Calculated properties

Within LDA, a (010) slab of Sr2AgAl (P2_1/m) (slab thickness = 11.6 Å) (remark: doubtful: it includes the strain energy of another functional's geometry) is found to have a surface energy γ of 0.7 J/m2.
An arsenic-for-phosphorus substitution (AsP) in K3CaHP2O8 (C2/m) (substituted fraction x = 1/8) was studied in HSE06, where its calculated widest band gap in the vicinity of the Fermi level equals 6.630 eV and its calculated gap between the highest occupied and lowest unoccupied levels equals 6.630 eV.
Within PBEsol, a (11-20) slab of RuCo2Ni (P-6m2) (slab thickness = 6.4 Å) is found to have a DOS within ~0.2 eV of EF of 1.459 states/eV per atom, a spin polarization near the Fermi level of -43.28 % and a largest local magnetic moment (spin contribution) of 1.814 Bohr magnetons.
Within PET-OMat-S (machine-learned potential), Mn3Rh2Pt (P-3m1) (remark: without LO-TO splitting) is found to have a highest phonon wavenumber at q = 0 (without LO–TO splitting) of 238 cm-1.
Within r²SCAN, a neutral iron antisite on the cobalt site (FeCo) in Ti2FeCoSb2 (I-42d) (24-atom supercell, referenced to the pure elements) (remark: doubtful) is found to have a defect formation enthalpy ΔHf of 0.9 eV.
Within rVV10, HfTi4Se8Te2 (P-3m1) is found to have a DOS within ~0.4 eV of EF of 0.473 states/eV per atom.
A zirconium-for-niobium substitution (ZrNb) in defect pyrochlore potassium niobate (substituted fraction x = 1/8) was studied in BEEF-vdW, where its total magnetization of the cell equals 0.998 Bohr magnetons and its largest local magnetic moment (spin contribution) equals 0.052 Bohr magnetons.
Within r²SCAN, a neutral indium antisite on the barium site (InBa) in BaIn2Sb (P4mm) (32-atom supercell, referenced to the pure elements) is found to have a defect formation enthalpy ΔHf of 2.7 eV.